First-principles data

compound; symmetry; case; method; remark; result; expt.
BaBiO2Br; #107; -; r2SCAN+D3(BJ); -; "lowest optical phonon at the zone centre (negative if imaginary) 68.00 cm⁻¹; mean electronic relative permittivity 4.668; long-wavelength refractive index (mean over directions) 2.160; birefringence (extraordinary less ordinary index) -0.216"; -
F; Fmmm; at 3 GPa; r2SCAN-L; -; calculated smallest direct gap 2.670 eV; -
HfSn4S6Se4; #156; +1.5% (0001) biaxial strain; DSH; -; calculated smallest direct gap 1.845 eV; -
GaGeIO6; P312; -; r2SCAN; -; formation energy -0.91 eV per atom; -
YGaF6; #148; -; PBEsol; without LO-TO splitting; highest zone-center phonon 629 cm⁻¹; -
ScCdPd4; #216; -; r2SCAN; -; "density 9.487 g/cm³; mean distance to the nearest neighbour 2.770 Å; lattice constant a 7.418 Å; mean distance from the Pd site to its 6 nearest neighbours 2.623 Å"; -
AgHg2BSe4; #82; +0.8% (001) biaxial strain; optPBE-vdW; -; volume 25.5 Å³ per atom; -
NbRu3; P63/mmc; -; HSEsol+SOC; -; calculated band gap 0.00 eV; NbRu3 (phase not stated): band gap = 0 eV (a metal, no gap)
KLiO; #139; -; r2SCAN; -; electron effective mass 0.52 electron masses; -
SnCdSe2; #59; keeping the SnZnSe2 lattice; r2SCAN; -; density of states within about 0.2 eV of the Fermi level 0.024 states/eV per atom; -
SrPd2Al3; P6/mmm; -; SevenNet-l3i5 (machine-learned potential); -; bulk modulus 83 GPa; -
Pb2HfSe4; #139; -; r2SCAN; without LO-TO splitting; highest zone-center phonon 241 cm⁻¹; -
YAgTe2; #19; -; HSE06; -; calculated band gap 1.31 eV; -
Au2Al; P63/mmc; -; PET-OMat-S (machine-learned potential); -; lowest optical phonon at the zone centre (negative if imaginary) 40.19 cm⁻¹; -
Al6N5P; #157; +1.2% (0001) biaxial strain; DD-PBE0; -; calculated band gap 4.45 eV; -
V2PtS2Se4; #156; -; PBEsol+DMFT; -; "largest lasting moment of a d shell in the paramagnet 1.081 μB; largest instantaneous moment of a d shell 2.033 μB; mass enhancement of the quasiparticles 1.898"; -
InGaB2As4; Amm2; -; PET-MAD-S 1.6 (machine-learned potential); -; formation energy 0.01 eV per atom; -
BaY; P-3m1; -; WC; doubtful; mean Fermi velocity 1.983 10⁵ m/s; -
CsRb2MgI5; #71; -; r2SCAN+D3(BJ)-ATM; doubtful; electron effective mass 0.44 electron masses; -
MnFe2Pd3; P4/mmm; -; MS1; not the ground state; magnetic moment 1.88 μB per atom; -
MgCdAs4; #22; -; r2SCAN; -; volume 24.8 Å³ per atom; -
GdMoN3; #63; -; r2SCAN; -; volume 13.9 Å³ per atom; -
Sn4GeS4Se6; #156; -; PET-OMAD-S+D3(BJ) (machine-learned potential); doubtful: it relaxed to a cell whose proportions differ from the given one's by over 8%; "elastic constant C44 15.10 GPa; Poisson's ratio (Hill average) 0.291"; -
CdBe4S4Se; #160; -; r2SCAN; without LO-TO splitting; highest zone-center phonon 639 cm⁻¹; -